the (110) ZnBa3P2S surface (P4/mmm, tetragonal) (film 13.2 angstroms in thickness) was studied in HSE06@PBE, where its ionisation energy equals 3.8 eV.

The (0001) surface of α-quartz GeO2 (P3221) (9.6 Å film) was studied in HSE, where its ionisation energy equals 9.6 eV.

The (100) surface of SnSiO4 (Pmn21) (7.4 Å film) was studied in PBE0@PBE, where its ionisation energy equals 8.2 eV.

Within r²SCAN, a sheet of BN (P-6m2, hexagonal) (3-layer stack) is found to have an ionisation energy of 6.0 eV.

Within B3LYP, the (11-20) InN surface (film 3.6 angstroms in thickness) is found to have an ionisation energy of 6.2 eV.

Within GGA-PBE, the (10-10) wurtzite CdTe surface (P63mc, hexagonal) (film 4.0 angstroms in thickness) is found to have an ionisation energy of 5.4 eV. When CdTe (F-43m) is measured, the ionisation energy is 5.72 eV.

the (100) In2PBr surface (Pmn21, orthorhombic) (film 8.3 angstroms in thickness) was studied in r²SCAN, where its ionisation energy equals 5.1 eV.

Within r²SCAN, the (11-20) surface of Ga2BAs3 (P3m1) (7.7 Å film) is found to have an ionisation energy of 5.2 eV.

the (001) ordered Hf0.5Zr0.5O2 surface (P21, monoclinic) (film 10.4 angstroms in thickness) was studied in GGA-PBEsol, where its ionisation energy equals 4.6 eV.

the (100) orthorhombic MgGeN2 surface (film 11.0 angstroms in thickness) was studied in HSE06@PBE, where its ionisation energy equals 5.7 eV.

Within GGA-PBE, a sheet of Bi2Sb4Te6Se3 is found to have an ionisation energy of 5.2 eV.

Within r2SCAN+D3(BJ)-ATM, the (010) monoclinic Cu2GeS3 surface (film 17.0 angstroms in thickness) is found to have an ionisation energy of 5.1 eV.

Within DFT-LDA, the (100) surface of Ga2AlAs3 (Imm2) (8.0 Å film) is found to have an ionisation energy of 5.3 eV.

Within GGA-PBE, a sheet of BAs (P63/mmc, hexagonal) (3-layer stack) is found to have an ionisation energy of 4.8 eV.

the (010) In3AgNa2S6 surface (C2/m, monoclinic) (film 11.3 angstroms in thickness) was studied in r²SCAN, where its ionisation energy equals 5.5 eV.

A sheet of Sc2SeTe2 (R3m, rhombohedral) (2-layer stack) was studied in PBE+D3(BJ) (remark: doubtful), where its ionisation energy equals 5.1 eV.